When trigonal RuSF (P3m1, no. 156) is calculated with rVV10, the incompressibility is 57 GPa. We ran optPBE-vdW on monoclinic Na2YScSe4 (P2/m, no. 10) and found that its incompressibility is 42 GPa. We ran PBEsol on hexagonal yttrium monoantimonide (P6_3/mmc, no. 194) and found that its incompressibility is 67 GPa. In the lab, YSb (NaCl type, Fm-3m) shows a bulk modulus of 66 GPa. When trigonal BAl3P3As (P3m1, no. 156) is calculated with SevenNet-l3i5 (machine-learned potential), the incompressibility is 80 GPa. We ran r2SCAN on Ba2TiPtO6 (Fm-3m) and found that its incompressibility is 179 GPa. We ran rVV10 on trigonal ordered Hf0.5Ti0.5Se1.5Te0.5 (P3m1, no. 156) and found that its incompressibility is 33 GPa. When tetragonal Ru2CoPtNi2Al6 (I4mm, no. 107) is calculated with SevenNet-0 (machine-learned potential), the incompressibility is 180 GPa. We ran LDA on cubic Y3GaN (Pm-3m, no. 221) and found that its incompressibility is 103 GPa. We ran MACE-MPA-0 (machine-learned potential) on tetragonal CuIn3P2Se2 (P-4m2, no. 115) and found that its incompressibility is 56 GPa. When Ca4N2HBr (R-3m) is calculated with PBEsol, the incompressibility is 58 GPa. When hexagonal KIrS2 (P6_3/mmc, no. 194) is calculated with PBEsol, the incompressibility is 77 GPa. We ran PET-OMAD-S (machine-learned potential) on cubic LiTiIrSn (F-43m, no. 216) and found that its incompressibility is 146 GPa. When orthorhombic MnInAl (Pmmm, no. 47) is calculated with PET-OMat-S (machine-learned potential), the incompressibility is 98 GPa. When hexagonal Sc3PtGa5 (P-62m, no. 189) is calculated with PBEsol, the incompressibility is 111 GPa. When LiFeI4 (I-4) is calculated with PBEsol (remark: not the ground state), the incompressibility is 7 GPa. We ran PBEsol on MgCd3SeTe3 (Pmm2) and found that its incompressibility is 42 GPa. When trigonal Co2Al2Si (P-3m1, no. 164) is calculated with HISS, the incompressibility is 192 GPa. When LuOs2Al2B (P4/mmm) is calculated with r2SCAN, the incompressibility is 175 GPa. We ran GAM on rhombohedral Cs2Pb2O3 (R-3m, no. 166) and found that its incompressibility is 19 GPa. When tetragonal HfZrSi (P4/nmm, no. 129) is calculated with HISS, the incompressibility is 131 GPa. When CaPt3Al2 (P6/mmm) is calculated with PET-OMat-S (machine-learned potential), the incompressibility is 129 GPa. We ran MACE-MPA-0 (machine-learned potential) on trigonal SrLuZn2Si2 (P-3m1, no. 164) and found that its incompressibility is 65 GPa. We ran PBEsol+D4 on orthorhombic ordered RbLi2P0.5Sb0.5 (Pmm2, no. 25) and found that its incompressibility is 20 GPa. When tetragonal PtCu3 (I4/mmm, no. 139) is calculated with r2SCAN, the incompressibility is 190 GPa.